DFT results

We ran LAK on r²SCAN geometries on a Ga atom (with a share of the trapped electrons; neighbours O at 1.87, 1.88 and 1.92 Å; nearest metal Ga at 2.40 Å; 4.55 Å from the defect) at an O vacancy holding one H (charge -1; as H on metal; the missing O was bonded to 1 In and 2 Ga; nearest metals Ga at 1.6 Å, In at 2.1 Å, Ga at 2.5 Å, Zn at 3.4 Å and In at 3.5 Å) in a-InGaZnO4 (low density, 5.53 g/cc) (remark: such values missed their lab check; a learned potential made the glass; metals trap two of the electrons, and in HSE06 such forms are almost never as stable as charge +1; includes a lasting rearrangement of the glass) and found that its quadrupole coupling C_Q of ⁷¹Ga is -24.8 MHz and its field-gradient asymmetry η is 0.58.
We ran optB88-vdW//r²SCAN+rVV10 on the reaction [C5H4N]* + Hf(NMe2)4 → NMe2* + [C5H4N]Hf(NMe2)3* (Hf(NMe2)4 = tetrakis(dimethylamido)hafnium) at a full inhibitor layer of pyridine (bound by pyridine → C5H4N* + ½ H2; 4.7 per nm²), less one molecule per cell, on clean W(110) surface (in-plane cell area 1.48 nm²) (remark: not checked against measurements) and found that its reaction energy (from the separated reactants to the adsorbed products) is -0.05 eV.
When the transition state of the gas-phase ligand exchange SiHCl3 + Al(N(CH3)2)3 → SiHCl2N(CH3)2 + Al(N(CH3)2)2Cl (on the singlet potential energy surface) is calculated with ωB97X-D3(BJ), the magnitude of the imaginary frequency is 77 cm-1 and the total Hirshfeld charge on the first reactant's atoms is 0.12 e.
We ran harmonic transition-state theory on optB88-vdW//rev-vdW-DF2 on the reaction CH3NCH2* → CH3NCH* + H* on Si-terminated IrSi(011) (axes b < a < c) (remark: the same calculation in rev-vdW-DF2 missed its lab check on barriers) and found that its log10 of the forward rate constant in s⁻¹ (200 °C) is 9.8, its log10 of the forward rate constant in s⁻¹ (300 °C) is 10.4, its log10 of the forward rate constant in s⁻¹ (400 °C) is 10.8, its log10 of the backward rate constant in s⁻¹ (300 °C, per site at unit coverages) is 7.8 and its log10 of the reaction probability per collision from the gas (300 °C) is 0.0.
When the gas-phase reaction HfMeCl3 → HfCl3 + Me is calculated with PBE0-D3(BJ), the Hf-C distance to the leaving ligand in the reactant is 2.162 Å, the total Wiberg-Mayer bond order to the leaving ligand is 0.93, the relaxed force constant of the bond that breaks is 221 N/m, the Bader charge on the leaving ligand in the reactant is -0.49 e and the electronic dissociation energy to unrelaxed fragments is 379 kJ/mol.
When ZrO2 (polar orthorhombic, No. 29) doped with Al and Ta on 6.25% and 6.25% of the cation sites respectively (coherently strained (001) film, -2% biaxial, disorder represented by one Zr28Al2Ta2O64 quasirandom cell, single ferroelectric domain, 1-axis long, 3-axis parallel to the fluorite-referenced polarization) is calculated with PBEsol (remark: not checked against measurements; functionals disagree widely), the piezoelectric constant e33 is -1.00 C/m².
We ran r²SCAN-D4//ωB97X-D3(BJ) on the gas-phase oxidative addition Rh(C2H4)(acac) + CH3CH2I → Rh(C2H4)(C2H5)(acac)I (acac: acetylacetonate) (remark: the same calculation in ωB97M-V missed its lab check on transition metals' reaction enthalpies) and found that its reaction enthalpy at 298 K is -174.9 kJ/mol.
We ran rev-vdW-DF2 on HCHO(a) → HCO(a) + H(a) on CoSi(100)-Co/Si and found that its C-H distance in the transition state (breaking bond) is 1.80 Å, its magnitude of the transition state's imaginary frequency (rigid slab) is 376 cm-1, its net Bader charge on the adsorbate in the transition state is -0.81 e and its zero-point correction to the forward barrier is -0.10 eV.
We ran PBEsol on the band of the bend of OH bonded to Si (one mode per cell) at the reacting site after the step O-H* + InMe3 → O-InMe2* + CH4 on α-cristobalite SiO2(101) slab bearing 4.9 single silanols (≡Si-OH) per square nanometer of surface (1.6 nm² per periodic cell) (remark: such values missed their lab check in r2SCAN+rVV10; the product may have lower forms) and found that its harmonic wavenumber is 1085 cm-1.
We ran r²SCAN+rVV10//rev-vdW-DF2 on the reaction H2O* → OH* + H* on Al/Ni-terminated NiAl(110) precovered with 10.7 O per nm² (0.94 nm² cell) (remark: the same calculation in rev-vdW-DF2 missed its lab check on clean surfaces' barriers; the barrier may be too high, as the path starts above the reactants' lowest state; the surface itself rearranges; any barrier to entering the layer is left out) and found that its energy of the transition state relative to the gas-phase reactant is -0.31 eV.
We ran ωB97M-V/C-PCM//B3LYP-D4 on Si-O bond breaking by aqueous HF/HCl etchant in the Si(OSiH3)2(CH3)-OSiH3 cluster model of low-k carbon-doped oxide (associative mechanism, 3 additional explicit waters, preformed etchant complex at 1 mol/L) (remark: this method missed its lab check; the change with temperature is unreliable) and found that its log10 of the Eyring rate per bond in s⁻¹ (80 °C, 1 mol/L of preassociated etchant) is -1.2.
We ran r2SCAN on Co_{B} in c-boron nitride (lowest-energy configuration for each charge state) (remark: not checked against measurements) and found that its relaxation volume (charge -1, Fermi level at the valence band top) is 9.7 Å³, its relaxation volume (charge -1, Fermi level at the conduction band bottom) is 9.2 Å³, its slope of the formation energy with tensile biaxial strain in the (001) plane (charge -1, Fermi level at the valence band top) is -373 meV/% and its slope of the formation energy with tensile strain under uniaxial stress along [110] (charge -1, Fermi level at the valence band top) is -188 meV/%.
When the C2H5_ads → C2H4_ads + H_ads step on the Ru/Si-terminated surface of CsCl-type RuSi(110) is calculated with harmonic transition-state theory on r²SCAN+rVV10//rev-vdW-DF2 (remark: the same calculation in rev-vdW-DF2 missed its lab check on barriers), the log10 of the forward rate constant in s⁻¹ (200 °C) is 5.6, the log10 of the forward rate constant in s⁻¹ (300 °C) is 6.9, the log10 of the forward rate constant in s⁻¹ (400 °C) is 7.7 and the log10 of the backward rate constant in s⁻¹ (300 °C, per site at unit coverages) is 5.1.
We ran RPBE//r²SCAN+rVV10 on the reaction Si3H8(g) → Si2H5* + SiH3* (dissociative adsorption) at two top atoms that surface each other across a trough (bare Si and bare Si) on otherwise H-terminated Si(110) (in-plane supercell area 1.25 nm²) (remark: not checked against measurements) and found that its adsorption energy before reaction (negative if bound) is 0.38 eV and its reaction energy (from the separated reactants to the product) is -1.48 eV.
When F⁻-mediated splitting of YCl2(H2O)-OY(OH)2(H2O) (Y2O3 model cluster) at its Y–O bond under aqueous conditions (explicit solvation by 3 further H2O, 1 mol dm⁻³ etchant, mechanism in which the metal first coordinates the new ligand) is calculated with B3LYP-D4/C-PCM (remark: this method missed its lab check; the metal has fewer neighbors than in many solids, so may react far more easily than its film; the metal may hold too few waters; ωB97M-V's barriers on metals are below measured ones; forms with a further bridge, which can be much lower, were left out), the Gibbs energy rise at 25 °C (between the two points that set ωB97M-V's barrier) is 46.0 kJ/mol.
When interstitial Cl in TaC (space group Fm-3m) (most stable site, Cl takes a site of C and pushes that atom out, Cl next to 6 C and 6 Ta, host C displaced off the lattice sites, Cl taken from Cl2 gas) is calculated with PBEsol on rescaled r²SCAN geometries (remark: not checked against measurements; the small cell strains the interstitial, raising its energy), the solution energy (without zero-point energy) is 8.23 eV and the solution energy (with zero-point energy from r2SCAN) is 8.27 eV.